Formula  Space group  Theory  α_dir(589 nm) [per μm]  Theoretical maximum power conversion efficiency of a 0.5 μm thick solar cell from direct absorption [%]
Ba2NdO6Ru  Fm-3m  r2SCAN shifted to the HSE06 gap  0.00  5.1